Formula, Space group, System, Method, Remark, Result
GaRuSr(101) surface, #129, 3.8 Å thick, hybrid DFT (HSE06), -, density of states within about 0.2 eV of the Fermi level 0.318 states/eV per atom
La3RuSn(010) surface, #11, 3.6 Å thick, EV93, -, density of states within about 0.2 eV of the Fermi level 1.270 states/eV per atom
RuTa4(100) surface, #87, 7.2 Å thick, HSE12s, -, density of states within about 0.2 eV of the Fermi level 0.627 states/eV per atom
AuIn3, -, "(100) film, about 10 Å thick, with Cu for the outermost In", DFT (LDA), "doubtful: the cells may differ in a second way, such as a distortion that only some of them made, so their differences needn't come from the stated change", density of states within about 0.2 eV of the Fermi level 0.481 states/eV per atom
nickel disulphide, #58, -, hybrid DFT (HSE06), -, density of states within about 0.2 eV of the Fermi level 0.579 states/eV per atom
Pb2Pt(100) surface, #140, 7.0 Å thick, DFT-PBEsol, doubtful, density of states within about 0.2 eV of the Fermi level 0.405 states/eV per atom
Nb2O6Sc(010) surface, #14, 7.1 Å thick, DFT-PBEsol, -, density of states within about 0.2 eV of the Fermi level 0.181 states/eV per atom
Cu2GaHf2(101) surface, #127, 13.2 Å thick, DFT-PBEsol, -, density of states within about 0.2 eV of the Fermi level 0.699 states/eV per atom
Ca2Ir2Ni(100) surface, #71, 6.5 Å thick, DFT (r2SCAN), doubtful, density of states within about 0.2 eV of the Fermi level 0.938 states/eV per atom
Mo2Ta3W, #65, -, v2-sregTM, -, density of states within about 0.2 eV of the Fermi level 0.743 states/eV per atom
AuPd8Sn6(11-20) surface, #148, 7.8 Å thick, BEEF-vdW, -, density of states within about 0.2 eV of the Fermi level 0.514 states/eV per atom
ScPd2Pb, Fm-3m, -, DFT-PBEsol, -, density of states within about 0.2 eV of the Fermi level 0.482 states/eV per atom; mean Fermi velocity 5.382 10⁵ m/s